Calculated properties

crystal, symmetry, theory, result
potassium calcium neptunium oxide K4CaNp3O12, "Im-3m, no. 229", r2SCAN shifted to the HSE06 gap, RI (long-wavelength limit) 1.99; optical permittivity ε_opt 3.95; index of refraction at 589 nm 2.04; Abbe number 24; direct absorption edge (α = 1 μm⁻¹) 4.39 eV; theoretical energy difference ΔE (absorption onset minus band gap) 0.73 eV
yttrium indium sulfide Y3In5S12, "P2_1/m, no. 11", r2SCAN shifted to the HSE06 gap, RI (long-wavelength limit) 2.61; optical permittivity ε_opt 6.79; index of refraction at 589 nm 2.82; Δn (long-wavelength limit) 0.069; birefringence at 589 nm 0.101; direct absorption edge (α = 1 μm⁻¹) 2.55 eV
CsBe2PH2, "Cmcm, no. 63", r2SCAN shifted to the HSE06 gap, RI (long-wavelength limit) 2.07; optical permittivity ε_opt 4.30; index of refraction at 589 nm 2.16; Δn (long-wavelength limit) 0.084; birefringence at 589 nm 0.106; Abbe number 17
rubidium sodium uranium sulfide Rb2NaUS4, "P2/m, no. 10", r2SCAN+rVV10 shifted to the HSE06 gap, RI (long-wavelength limit) 2.13; optical permittivity ε_opt 4.55; index of refraction at 589 nm 2.26; Δn (long-wavelength limit) 0.235; birefringence at 589 nm 0.304; direct absorption edge (α = 1 μm⁻¹) 2.71 eV